r²SCAN predicts that Zr4Mo3 in P6/mmm has a width of the energy range where the principal components of Re ε differ in sign of 0.00 eV and a mean imaginary dielectric constant ε₂ due to interband transitions at wavelengths of 800 to 2500 nm of 52.

r2SCAN+rVV10 predicts that C2H3KN4O4 in P21/c, no. 14 has a Bader partial charge averaged over K sites of 0.89 e, a Bader partial charge averaged over C sites of 1.12 e, a Bader partial charge averaged over O sites of -0.56 e, a Bader partial charge averaged over N sites of -0.55 e and a Bader partial charge averaged over H sites of 0.44 e.